First-principles data

Ruddlesden-Popper SnBa₂O₄, (001) plane strained biaxially by +1.6% / PBEsol / ΔE vs. the undeformed cell: 4.797 meV atom⁻¹ / average in-plane stress (tensile positive): 2.864 GPa
AlScN₂ (Pmc2₁, #26), [010] axis strained uniaxially by -0.75% / TM / ΔE vs. the undeformed cell: 0.154 meV atom⁻¹ / uniaxial normal stress (compression negative): -0.800 GPa
SiO₂ (C222₁, #20), under +1.2% shear between [100] and [010] / Vashishta (force field) / ΔE vs. the undeformed cell: 0.103 meV atom⁻¹ / shear stress σs: 0.202 GPa
AlGa₃P₂Sb₂ (Cmm2, #35), uniaxially strained by +4.5% along [001], zero transverse strain / rVV10+SOC / ΔE vs. the undeformed cell: 14.15 meV atom⁻¹ / uniaxial normal stress (compression negative): 3.864 GPa
Ga4B2As3Sb3 (P3m1), +1.5% biaxial strain in the (0001) plane / N12 / ΔE vs. the undeformed cell: 4.030 meV atom⁻¹ / average in-plane stress (tensile positive): 1.947 GPa
15R-ZnS, uniaxially strained by -4.5% along [11̄00], zero transverse strain / PBEsol / ΔE vs. the undeformed cell: 16.08 meV atom⁻¹ / uniaxial normal stress (compression negative): -6.067 GPa
wurtzite ZnTe (P63mc), +1.8% shear strain between [1-100] and [11-20] / PBEsol / ΔE vs. the undeformed cell: 0.660 meV atom⁻¹ / shear stress σs: 0.421 GPa
Be4Te3Se (Amm2), +3% biaxial strain in the (010) plane / PET-MAD-S 1.6+D3(BJ) (machine-learned potential) / ΔE vs. the undeformed cell: 11.52 meV atom⁻¹ / average in-plane stress (tensile positive): 2.719 GPa